Formula  Symmetry  Method  Result
BaInZn  P-6m2  r2SCAN meta-GGA  wavelength (dip in reflectance) 490 nm; reflectance (dip in reflectance) 35 %
Ca3BiI3  Pm-3m  r2SCAN+rVV10  electron density of states mass 1.1 m_e; effective density of conduction states at 300 K 2.9e+19 per cm³; distance to the next conduction band 0.00 eV; hole mass 0.45 m_e; hole density of states mass 0.84 m_e; effective density of valence states at 300 K 1.9e+19 per cm³
Am2BaO6Sr  P2_1/m  r2SCAN shifted to the HSE06 gap  refractive index at 589 nm (along b) 2.12; refractive index at 589 nm (at 11° from c) 2.66; refractive index at 589 nm (at 11° from a) 2.80
Li14Mn2Se9  P-3  r2SCAN meta-GGA  mean Bader basin volume (Li) 3.8 Å³; mean Bader basin volume (Mn) 14.9 Å³; mean Bader basin volume (Se) 45.3 Å³
BiRbSiTe4  P2_1/m  r2SCAN+rVV10  calculated band gap 0.75 eV
AgCa2GaN  P2_1/m  r2SCAN meta-GGA  electrons per atom (filled shells, N 2p) 4.7; band centre from the Fermi level (filled shells, N 2p) -3.05 eV
NiPt9Rh2  P4/mmm  HSE06 hybrid DFT  calculated band gap 0.00 eV
CSbSc2  R-3m  r2SCAN meta-GGA  band centre from the Fermi level (filled shells, Sb 5p) -3.15 eV